Computed values

* GeSb2Se4 (#166): HSE06 hybrid DFT theoretical electronic band gap of a single layer 1.00 eV
* wurtzite-derived Mg2PN3, Cu at an interstitial site: r²SCAN with HSE06 band edges unpaired-electron count n_unp at a net charge of +2 1, unpaired-electron count n_unp at a net charge of +1 0.00, unpaired-electron count n_unp at a net charge of 0 1, unpaired-electron count n_unp at a net charge of -1 0.00